HSE06 hybrid DFT gives InSiTe3 (R-3) a formation energy of -0.3 eV per atom.